Within r²SCAN, Na2YInO4 (P2/m, monoclinic) is found to have a computed min. direct gap of 3.29 eV.